DFT results

* BaNd2FeS5 (I4/mcm): r2SCAN bulk modulus divided by modulus of rigidity 1.76, longitudinal wave velocity 4.81 km/s, v_t 2.73 km/s, Debye sound velocity v_D 3.04 km/s, Debye temperature 317 K, lower limit of lattice thermal conductivity 0.70 W m⁻¹ K⁻¹
* SrPt3O4 (Pm-3n): r2SCAN (remark: metallic, and in good metals electrons carry most of the heat) bulk modulus divided by modulus of rigidity 2.82, longitudinal wave velocity 4.92 km/s, v_t 2.41 km/s, Debye sound velocity v_D 2.71 km/s, Debye temperature 346 K, lower limit of lattice thermal conductivity 1.0 W m⁻¹ K⁻¹
* tetragonal Sr2InBi4 (I4/mmm): r2SCAN+rVV10 (remark: metallic, and in good metals electrons carry most of the heat) bulk modulus divided by modulus of rigidity 1.95, longitudinal wave velocity 2.95 km/s, v_t 1.63 km/s, Debye sound velocity v_D 1.81 km/s, Debye temperature 167 K, lower limit of lattice thermal conductivity 0.33 W m⁻¹ K⁻¹
* monoclinic C14H10Br2CuN4 (P21/c): r2SCAN+rVV10 bulk modulus divided by modulus of rigidity 2.16, longitudinal wave velocity 3.54 km/s, v_t 1.90 km/s, Debye sound velocity v_D 2.12 km/s, Debye temperature 285 K, lower limit of lattice thermal conductivity 0.83 W m⁻¹ K⁻¹
* triclinic Ba2V3HP6O22 (P-1): r2SCAN+U bulk modulus divided by modulus of rigidity 1.88, longitudinal wave velocity 5.97 km/s, v_t 3.33 km/s, Debye sound velocity v_D 3.71 km/s, Debye temperature 472 K, lower limit of lattice thermal conductivity 1.3 W m⁻¹ K⁻¹
* orthorhombic Ta2C (Pbcn): r2SCAN (remark: metallic, and in good metals electrons carry most of the heat) bulk modulus divided by modulus of rigidity 1.93, longitudinal wave velocity 5.63 km/s, v_t 3.11 km/s, Debye sound velocity v_D 3.47 km/s, Debye temperature 431 K, lower limit of lattice thermal conductivity 1.1 W m⁻¹ K⁻¹
* tetragonal MnAu6Al (I4/mmm): r2SCAN (remark: metallic, and in good metals electrons carry most of the heat) bulk modulus divided by modulus of rigidity 7.10, longitudinal wave velocity 3.30 km/s, v_t 1.14 km/s, Debye sound velocity v_D 1.29 km/s, Debye temperature 150 K, lower limit of lattice thermal conductivity 0.47 W m⁻¹ K⁻¹
* tetragonal Ba2Ca2BiSbN (I4mm): r2SCAN+rVV10 (remark: metallic, and in good metals electrons carry most of the heat) bulk modulus divided by modulus of rigidity 1.88, longitudinal wave velocity 3.64 km/s, v_t 2.03 km/s, Debye sound velocity v_D 2.26 km/s, Debye temperature 214 K, lower limit of lattice thermal conductivity 0.43 W m⁻¹ K⁻¹
* monoclinic AgIn5Te8 (C2): r2SCAN+rVV10 bulk modulus divided by modulus of rigidity 1.98, longitudinal wave velocity 2.88 km/s, v_t 1.58 km/s, Debye sound velocity v_D 1.76 km/s, Debye temperature 160 K, lower limit of lattice thermal conductivity 0.31 W m⁻¹ K⁻¹
* tetragonal V2Co2GaSb (I-42d): r2SCAN bulk modulus divided by modulus of rigidity 2.14, longitudinal wave velocity 6.03 km/s, v_t 3.24 km/s, Debye sound velocity v_D 3.61 km/s, Debye temperature 438 K, lower limit of lattice thermal conductivity 1.2 W m⁻¹ K⁻¹
* cubic ordered Cd0.25Zn0.75S (P-43m): r2SCAN bulk modulus divided by modulus of rigidity 2.53, longitudinal wave velocity 5.08 km/s, v_t 2.59 km/s, Debye sound velocity v_D 2.90 km/s, Debye temperature 313 K, lower limit of lattice thermal conductivity 0.75 W m⁻¹ K⁻¹
* orthorhombic Y2Co2In (Cmmm): r2SCAN (remark: metallic, and in good metals electrons carry most of the heat) bulk modulus divided by modulus of rigidity 1.84, longitudinal wave velocity 4.48 km/s, v_t 2.51 km/s, Debye sound velocity v_D 2.80 km/s, Debye temperature 302 K, lower limit of lattice thermal conductivity 0.69 W m⁻¹ K⁻¹
* hexagonal Zr4GeC2Bi (P-6m2): r2SCAN (remark: metallic, and in good metals electrons carry most of the heat) bulk modulus divided by modulus of rigidity 1.81, longitudinal wave velocity 5.48 km/s, v_t 3.09 km/s, Debye sound velocity v_D 3.44 km/s, Debye temperature 393 K, lower limit of lattice thermal conductivity 0.96 W m⁻¹ K⁻¹
* tetragonal Rh2PdPt3 (P4/mmm): r2SCAN (remark: metallic, and in good metals electrons carry most of the heat) bulk modulus divided by modulus of rigidity 2.59, longitudinal wave velocity 4.70 km/s, v_t 2.37 km/s, Debye sound velocity v_D 2.66 km/s, Debye temperature 323 K, lower limit of lattice thermal conductivity 0.87 W m⁻¹ K⁻¹
* tetragonal Ti2Ir9Zn (P4/mmm): r2SCAN (remark: metallic, and in good metals electrons carry most of the heat) bulk modulus divided by modulus of rigidity 2.18, longitudinal wave velocity 5.19 km/s, v_t 2.77 km/s, Debye sound velocity v_D 3.10 km/s, Debye temperature 380 K, lower limit of lattice thermal conductivity 1.0 W m⁻¹ K⁻¹
* trigonal CuMnAsO6 (P-31c): r2SCAN+U bulk modulus divided by modulus of rigidity 1.96, longitudinal wave velocity 7.24 km/s, v_t 3.99 km/s, Debye sound velocity v_D 4.44 km/s, Debye temperature 625 K, lower limit of lattice thermal conductivity 1.9 W m⁻¹ K⁻¹
* tetragonal Zr5Al11 (P4mm): r2SCAN (remark: metallic, and in good metals electrons carry most of the heat) bulk modulus divided by modulus of rigidity 1.31, longitudinal wave velocity 7.06 km/s, v_t 4.35 km/s, Debye sound velocity v_D 4.80 km/s, Debye temperature 548 K, lower limit of lattice thermal conductivity 1.3 W m⁻¹ K⁻¹
* monoclinic Ni7Si8 (P2/m): r2SCAN (remark: metallic, and in good metals electrons carry most of the heat) bulk modulus divided by modulus of rigidity 2.11, longitudinal wave velocity 7.17 km/s, v_t 3.87 km/s, Debye sound velocity v_D 4.32 km/s, Debye temperature 558 K, lower limit of lattice thermal conductivity 1.6 W m⁻¹ K⁻¹
* cubic Zr6PtGa (Pm-3): r2SCAN (remark: metallic, and in good metals electrons carry most of the heat) bulk modulus divided by modulus of rigidity 2.61, longitudinal wave velocity 4.63 km/s, v_t 2.33 km/s, Debye sound velocity v_D 2.61 km/s, Debye temperature 285 K, lower limit of lattice thermal conductivity 0.69 W m⁻¹ K⁻¹
* cubic Y12Co6Ag (Im-3): r2SCAN (remark: metallic, and in good metals electrons carry most of the heat) bulk modulus divided by modulus of rigidity 2.05, longitudinal wave velocity 3.80 km/s, v_t 2.06 km/s, Debye sound velocity v_D 2.30 km/s, Debye temperature 238 K, lower limit of lattice thermal conductivity 0.53 W m⁻¹ K⁻¹
* orthorhombic Sr2PdZnGa2 (Ibam): r2SCAN (remark: metallic, and in good metals electrons carry most of the heat) bulk modulus divided by modulus of rigidity 1.78, longitudinal wave velocity 3.59 km/s, v_t 2.04 km/s, Debye sound velocity v_D 2.26 km/s, Debye temperature 232 K, lower limit of lattice thermal conductivity 0.51 W m⁻¹ K⁻¹
* rhombohedral Sc4Cu2ZnGa (R-3m): r2SCAN (remark: metallic, and in good metals electrons carry most of the heat) bulk modulus divided by modulus of rigidity 2.04, longitudinal wave velocity 5.37 km/s, v_t 2.93 km/s, Debye sound velocity v_D 3.27 km/s, Debye temperature 372 K, lower limit of lattice thermal conductivity 0.92 W m⁻¹ K⁻¹
* tetragonal CaTi4Ir5 (P4/mmm): r2SCAN (remark: metallic, and in good metals electrons carry most of the heat) bulk modulus divided by modulus of rigidity 2.39, longitudinal wave velocity 4.81 km/s, v_t 2.49 km/s, Debye sound velocity v_D 2.79 km/s, Debye temperature 331 K, lower limit of lattice thermal conductivity 0.87 W m⁻¹ K⁻¹
* hexagonal LaCuPb (P63/mmc): r2SCAN (remark: metallic, and in good metals electrons carry most of the heat) bulk modulus divided by modulus of rigidity 1.66, longitudinal wave velocity 3.69 km/s, v_t 2.14 km/s, Debye sound velocity v_D 2.37 km/s, Debye temperature 239 K, lower limit of lattice thermal conductivity 0.51 W m⁻¹ K⁻¹